Computed values

| Formula | Space group | Case | Functional | Cubic anharmonic force as a percentage of the harmonic force at classical thermal displacements | Percent of heat-carrying phonon scattering due to four-phonon processes | Percentage contribution of tunneling to thermal conductivity |
|---|---|---|---|---|---|---|
| Sc2S3 | Pnma | at 600 K | r2SCAN | 24 | 14 | 43 |